Calculated properties

Compound & Space group & System & Functional & Remark & Result \\
\hline
HfZrO$_4$ & Pc, monoclinic & Mg$_{\mathrm{Hf}}$-Y$_{\mathrm{Zr}}$ pair, atomically ordered alloy, global-minimum geometry for each charge state q & DFT (r2SCAN) & the pair may not be bound; its two charges lie on unlike sites or axes; not checked against measurements & trap level E$_t$ − E$_v$ (-/3-) 0.52 eV; pressure derivative of the (-1/-3) level position above the valence-band maximum 8 meV/GPa; pressure coefficient of E$_C$ − ε(-1/-3) 5 meV/GPa \\
gallium zinc oxide (amorphous, 5 Ga per 1 Zn) & - & O atom (bonded to 3 Ga; 3.72 Å from the defect) at an O vacancy holding one H (charge +1; as H on metal; the missing O was bonded to 3 Ga and 1 Zn; nearest metals Ga at 1.7 Å, Ga at 2.1 Å, Ga at 2.3 Å, Zn at 2.8 Å and Ga at 3.5 Å) & LAK on r2SCAN geometries & such values missed their lab check; a learned potential made the glass; the sign means little, as η is near 1 & ¹⁷O quadrupole coupling C_Q (eQV_zz/h) -4.37 MHz \\